* Al₄PAs₂Sb [Cm]: DFT-PBE hole mass (harmonic mean over directions) 0.239 m_e, shear modulus (Hill average) 37.86 GPa, Young's modulus (Hill average) 94.99 GPa, Poisson's ratio (Hill average) 0.255, Vickers hardness (empirical estimate) 5.716 GPa
* BiSbSeTe₂, ultrathin sheet, -3% equibiaxial in-plane strain: DFT-PBE hole mass (harmonic mean over directions) 0.276 m_e, energy relative to the unstrained cell 14.71 meV/atom, mean in-plane stress, positive in tension -2.598 N/m